Relaxed structures from a DFT study of a Si dangling bond (backed by two Si and one O) near the interface of HfSiO4 on Si(001)

They can include metastable forms and reference structures, such as a clean host or a free molecule. Learned potentials proposed many of the starting structures, and made any amorphous part.

A reaction's end (H4Hf19O88Si123), relaxed in HSE06:
234
Lattice="10.8885 0 0 0 10.8885 0 -1.2979 0.0441 32.6726" pbc="T T T"
O 1.203 3.941 0.105
O 3.601 6.82 0.104
O 9.258 1.428 0.168
Si 4.83 5.774 0.447
Si 0.253 5.229 0.477
Si 5.629 10.247 0.461
Si 8.116 2.5 0.641
Si 7.434 8.657 0.649
Si 10.358 0.345 0.71
Si 2.553 7.928 0.734
Si 2.282 2.889 0.771
Si 9.333 4.183 1.748
Si 6.489 1.24 1.775
Si 6.456 6.873 1.807
Si 3.852 4.154 1.919
Si 3.848 9.529 1.868
Si 9.192 9.573 1.904
Si 1.048 1.413 2.064
Si 1.108 6.733 2.075
Si 7.894 5.492 3.101
Si 5.2 2.687 3.161
Si 10.563 8.177 3.239
Si 2.476 10.886 3.244
Si 7.86 0.03 3.293
Si 10.585 2.848 3.303
Si 5.13 8.15 3.29
Si 2.512 5.433 3.396
Si 6.57 4.088 4.508
Si 3.816 1.387 4.587
Si 9.232 1.426 4.612
Si 9.197 6.818 4.578
Si 1.088 9.527 4.582
Si 6.506 9.533 4.629
Si 1.087 4.104 4.694
Si 3.829 6.83 4.708
Si 10.623 0.035 5.928
Si 5.153 0.025 5.967
Si 2.451 2.712 5.99
Si 7.886 2.77 5.96
Si 5.224 5.43 5.951
Si 10.583 5.49 5.968
Si 2.431 8.199 5.995
Si 7.87 8.17 5.974
Si 1.085 1.358 7.348
Si 6.528 1.393 7.304
Si 3.828 4.096 7.307
Si 9.248 4.112 7.338
Si 1.061 6.838 7.326
Si 3.797 9.561 7.349
Si 9.26 9.552 7.287
Si 6.537 6.801 7.356
Si 7.892 0.017 8.641
Si 2.448 5.468 8.644
Si 2.445 0.016 8.725
Si -0.276 2.743 8.692
Si 5.182 2.748 8.668
Si 7.899 5.451 8.72
Si -0.283 8.203 8.672
Si 5.158 8.18 8.696
Si 3.845 1.4 10.035
Si 9.223 1.371 10.027
Si 1.111 4.119 10.03
Si 3.774 6.818 10.045
Si 9.264 6.838 10.04
Si 6.55 9.552 10.032
Si 6.515 4.091 10.068
Si 1.074 9.525 10.062
Si 5.203 0.041 11.394
Si 7.856 2.7 11.417
Si 2.511 2.783 11.375
Si -0.247 5.491 11.386
Si 5.143 5.47 11.405
Si 2.429 8.166 11.437
Si 7.893 8.175 11.397
Si -0.307 10.897 11.373
Si 1.133 1.374 12.616
Si 9.247 4.105 12.669
Si 3.84 9.562 12.716
Si 3.836 4.122 12.829
Si 1.073 6.815 12.841
Si 6.498 6.834 12.752
Si 9.248 9.523 12.766
Si 6.517 1.358 12.862
Si -0.204 2.75 13.913
Si 2.431 0.022 14.006
Si 7.865 5.419 14.033
Si 5.179 8.252 14.125
Si 5.144 2.733 14.247
Si 2.466 5.471 14.206
Si -0.299 8.209 14.182
Si 7.876 10.813 14.182
Si 9.606 1.143 15.19
Si 1.047 4.03 15.426
Si 9.082 6.856 15.414
Si 3.642 1.377 15.498
Si 6.519 4.175 15.548
Si 3.819 6.925 15.521
Si 1.066 9.685 15.454
H 8.629 2.307 15.719
Si 6.525 9.5 15.677
Si -0.496 5.346 16.557
Si 5.57 5.96 16.71
Si 2.694 8.584 16.788
Si 4.892 10.802 16.811
Si 2.005 2.444 16.904
Si 8.169 3.2 16.948
Si 7.322 7.566 16.884
Si -0.218 0.094 16.972
O 9.344 4.267 17.252
O 0.913 1.317 17.497
O 3.843 9.657 17.501
O 0.323 6.212 17.646
O 5.357 0.822 18.098
O 8.128 2.119 18.095
H 5.21 5.545 18.087
O 2.092 8.215 18.266
O 2.431 3.028 18.35
O 7.637 7.534 18.49
Hf 0.588 7.195 19.288
O 3.159 0.646 19.602
Si 4.786 1.006 19.596
O 9.909 8.558 19.785
O -0.333 0.461 19.852
Hf 1.517 2.094 19.911
Hf 3.197 9.419 19.867
Hf 8.832 1.725 19.954
O 9.819 5.893 19.993
O -0.115 3.262 20.121
O 4.153 7.739 20.074
O 5.089 2.454 20.216
O 4.324 5.054 20.248
O 7.499 0.402 20.298
O 1.942 6.277 20.307
O 1.265 9.23 20.308
O 8.337 3.651 20.423
Hf 8.245 7.294 20.36
Si -0.235 9.846 20.499
O 5.2 10.544 20.46
Si 9.728 4.396 20.702
Si 3.51 6.382 20.722
Si 4.226 3.62 20.991
O 2.695 3.158 21.054
O 7.588 8.992 21.262
Si 6.614 10.365 21.434
O 7.046 6.234 21.653
O 1.378 0.956 21.864
O 3.163 9.769 22.036
O 9.309 1.665 22.084
O -0.62 9.905 22.06
O 9.962 4.738 22.278
O 3.614 6.596 22.3
O 9.284 7.361 22.341
O 4.886 3.882 22.487
O 6.909 0.567 22.648
O 5.732 9.25 22.6
Si 2.652 0.303 22.69
O 3.815 1.358 22.921
Si 8.007 1.673 23.111
Si 9.653 6.034 23.209
Hf 7.34 8.008 23.187
Hf -0.186 0.405 23.295
O 7.325 3.112 23.349
Hf 6.543 5.043 23.313
Hf 4.122 8.205 23.322
O 5.731 6.971 23.885
O 8.244 5.892 24.04
O 2.077 7.993 24.022
O 1.835 10.901 24.075
Hf 4.552 2.691 24.189
O 0.036 6.188 24.169
O 8.904 1.006 24.334
O 7.851 9.135 24.657
Si 1.328 6.825 24.878
O -0.243 10.045 24.943
O 5.662 1.326 25.015
O 5.617 4.386 25.157
O 2.42 5.674 25.226
O 3.953 9.214 25.173
O 2.999 3.13 25.326
Hf 1.725 9.444 25.708
Hf 8.854 10.33 25.788
Si 2.518 4.396 26.212
O 0.94 7.695 26.184
Si 5.901 1.108 26.573
Si 4.507 9.282 26.698
O 7.434 0.68 26.911
O 1.069 4.272 26.945
O -1.07 1.18 26.96
O 5.627 8.176 27.072
O 5.046 10.745 27.073
Hf 5.707 4.429 27.202
O 1.192 10.65 27.195
O 5.629 2.503 27.303
O 3.587 4.614 27.445
O 8.975 9.19 27.407
O 3.144 9.122 27.535
O 7.622 4.72 27.736
Si 0.198 0.778 27.821
O 1.118 2.014 28.409
O 5.18 6.145 28.643
Si 5.784 7.656 28.623
Hf 8.399 1.097 28.673
Hf 0.59 4.094 28.786
O 9.56 3.209 28.883
Si 8.467 8.898 28.901
Si 8.639 4.596 28.985
O 7.369 7.694 28.988
O 3.522 0.842 29.082
O -0.93 5.604 29.07
O -0.595 0.299 29.184
O 7.84 10.271 29.47
Si 2.294 1.693 29.589
O 5.249 3.813 29.562
O 4.891 8.561 29.595
Hf 3.677 5.04 29.709
O 1.608 5.712 29.652
Hf 3.341 9.779 29.684
O 7.173 2.078 29.783
O -1.097 8.504 29.824
O 2.398 3.307 29.893
O 1.603 8.786 29.935
O 7.721 4.551 30.328
Si 6.551 3.398 30.435
Hf 0.163 7.011 30.407
O 1.561 0.672 30.62
Hf 0.18 10.099 30.747
O 3.964 5.387 31.6
O 3.848 10.26 31.585
O -0.945 6.093 31.743
O 6.133 3.187 31.972
H 6.565 8.3 31.955
O 0.411 8.418 32.065
O -1.038 10.779 32.074
H 1.679 2.235 32.343
